Simulation summary

low-cristobalite SiO₂(101) (single-silanol coverage: 4.9 nm⁻²), band of the antisymmetric Si-O stretch of O bonded to Mg and two Si (mixed with the bend of OH bonded to Si; 2 modes per cell) at the reacting site before the step Mg-O-H* + HfCl4 → Mg-O-HfCl3* + HCl (earlier: MgCp2 binds at O-H and loses Cp as CpH, then H2O replaces the grafted group's Cp with OH, releasing CpH), 1.6 nm² cell
functional: GGA-PBEsol
remark: such values missed their lab check in r2SCAN+rVV10; other bonds also changed, which the equation doesn't show
harmonic wavenumber (intensity-weighted mean): 967 cm-1